Computed values

When a Cl atom (in C6H18BiClSbSi2; bonded to Bi; accepting an H bond from O) of the adsorbed product of the step O-BiCl2* + Sb(SiMe3)3 → O-BiCl(Sb(SiMe3)2)* + SiMe3Cl (earlier: BiCl3 binds at O-H and loses Cl as HCl) on α-cristobalite SiO₂(101) slab with single (Q3) silanols at a coverage of 4.9 nm⁻² (coverage 0.61 per nm²) is calculated with r²SCAN+rVV10 (remark: the product may have lower forms), the bond length d(Cl-Bi) is 2.56 Å, the length of the hydrogen bond accepted from oxygen, measured between H and the acceptor is 2.59 Å and the z − z(top heavy atom of the adsorbate-free surface) is 2.3 Å.